DFT results

Ga$_{3}$Al$_{2}$P$_{4}$Bi (space group R3m, no. 160) by HSE06 → calculated band gap 0.0 eV
ZnAgAu$_{2}$Zr$_{2}$Mg$_{2}$ (space group P$\bar{4}$m2, no. 115) by PBEsol → resistivity at 300 K 21 μΩ cm
Cu$_{2}$POF$_{5}$ (space group Imm2, no. 44) by r²SCAN (remark: doubtful: it relaxed to a cell whose proportions differ from the given one's by over 8%) → hole mass (harmonic mean over directions) 7.771 m_e
CaSrSb$_{2}$O$_{4}$Cl$_{2}$ (space group Amm2, no. 38) by PBEsol → volume 18 Å³ per atom
HgCa$_{2}$NSb (space group P4/mmm, no. 123) by HSE12 → elastic constant C33 108.8 GPa, elastic constant C44 46.35 GPa, Poisson's ratio (Hill average) 0.257, longitudinal speed of sound in a polycrystal 4.312 km/s, transverse speed of sound in a polycrystal 2.467 km/s, elastic Debye temperature 292.6 K
ZnCu$_{3}$La$_{4}$ (space group P4/mmm, no. 123), pressurized to 8 GPa by r²SCAN → lattice constant a 3.536 Å, lattice constant c 14.12 Å, density 7.636 g/cm³, mean distance to the nearest neighbour 3.050 Å, mean distance from the Cu site to its 14 nearest neighbours 3.251 Å
TaNi2Si2 (space group I4/mmm) by HSEsol → volume 12 Å³ per atom
Cu2CrS4 (space group P-42m), -2% biaxial strain in the (001) plane by LDA → lowest optical phonon at the zone centre (negative if imaginary) 94.35 cm⁻¹
NiGe (space group P2$_{1}$3, no. 198) by PBEsol (remark: doubtful) → electron-phonon coupling constant λ 0.182, electrons' mean free path at 300 K 7.595 nm
Al$_{3}$InP$_{2}$Sb$_{2}$ (space group C2, no. 5), same cell size and shape as InGa$_{3}$P$_{2}$Sb$_{2}$ by PBEsol → lowest optical phonon at the zone centre (negative if imaginary) 64.45 cm⁻¹
BeZnSe2 (space group I-42d) by PBEsol+D3(BJ) (remark: doubtful: it includes the strain energy of another functional's geometry) → energy relative to the Pmn21 structure -8.62 meV/atom
alpha-quartz SiO$_{2}$ (space group P3$_{2}$21, no. 154), shear strain of +4.5% between the [1$\bar{1}$00] and [0001] directions by r²SCAN+D3(BJ) → energy relative to the unstrained cell 4.957 meV/atom, shear stress 2.876 GPa
Ni$_{2}$HfSi$_{2}$ (space group I4/mmm, no. 139), same cell size and shape as TiNi$_{2}$Si$_{2}$ by PBEsol (remark: without LO-TO splitting) → top optical phonon 544 cm⁻¹
CuLuO$_{2}$ (space group R$\bar{3}$m, no. 166) by HSE06 → lowest optical phonon at the zone centre (negative if imaginary) 114.8 cm⁻¹
AlCaSi (space group Cmcm, no. 63) by PBEsol → bulk modulus 65 GPa
SnHgAu$_{2}$S$_{3}$Te (space group Cm, no. 8) by rev-vdW-DF2 → calculated band gap 0.0 eV
Sc$_{2}$SrO$_{4}$ (space group Ama2, no. 40), biaxially strained by +1% in the (010) plane by r²SCAN → lowest optical phonon at the zone centre (negative if imaginary) -46.36 cm⁻¹, mean electronic relative permittivity 3.249, long-wavelength refractive index (mean over directions) 1.803
VTaAl6 (space group P4/mmm) by HISS (remark: doubtful: the average over energy may be far from the value at the Fermi level itself, and can even change the other way) → density of states within about 0.2 eV of the Fermi level 0.052 states/eV per atom
BiMg$_{3}$ClI$_{2}$ (space group Pm, no. 6) by HSE06 → calculated band gap 1.3 eV
Al$_{3}$CoRu$_{2}$ (space group P$\bar{3}$m1, no. 164) by HSEsol → density of states within about 0.2 eV of the Fermi level 0.299 states/eV per atom
InZr$_{4}$B$_{2}$Se (space group P$\bar{6}$m2, no. 187), same cell size and shape as Zr$_{4}$InC$_{2}$Se by vdW-DF3-opt1 → density of states within about 0.2 eV of the Fermi level 0.519 states/eV per atom
WTi$_{3}$ (space group Cmcm, no. 63) by r²SCAN+rVV10 → density of states within about 0.2 eV of the Fermi level 1.399 states/eV per atom
As$_{2}$SSe$_{2}$ (space group R$\bar{3}$m, no. 166), biaxially strained by -3% in the (0001) plane by B1WC → calculated band gap 1.2 eV [experimental value: unstrained As2SSe2 (amorphous): optical gap 1.62 eV (298 K, photon energy where absorption coefficient is about 8 cm-1, optical transmission)]
AlGa$_{3}$SbAs$_{3}$ (space group Amm2, no. 38) by r²SCAN → mean distance from As to its 4 nearest neighbours 2.485 Å